According to r²SCAN, NaTl₃Lu₂Mn₂Sc₂S₁₀ [P3m1] has a bulk modulus K of 55 GPa.
According to r²SCAN, B6O [R-3m] has a bulk modulus K of 237 GPa. As measured, it has a bulk modulus of 223 GPa (ceramic, 298 K, with <1% boron, extrapolated to zero porosity).
According to r²SCAN, KP₃I₄ [P1̄] has a bulk modulus K of 9 GPa.
According to r²SCAN, RaAu₂S₂ [I4₁/amd] has a bulk modulus K of 37 GPa.
According to r2SCAN+U, Ba₃Mn₂IrO₉ [R3̄m] has a bulk modulus K of 109 GPa.
At the r²SCAN level, Y₂Cr₃Si₄ [Cmcm] shows a bulk modulus K of 101 GPa.
According to r²SCAN, CuNi₃O₆ [Cmmm] has a bulk modulus K of 222 GPa.
According to r2SCAN+rVV10, K2SiC23N(PF6)F6 [P1] has a bulk modulus K of 84 GPa.